First-principles data

formula & symmetry & method & average volume per atom [Å³/atom] \\
\hline
AlGa2As3 & P3m1 & PBEsol & 23 \\
Ir3Pd & Pm-3m & PBE & 15 \\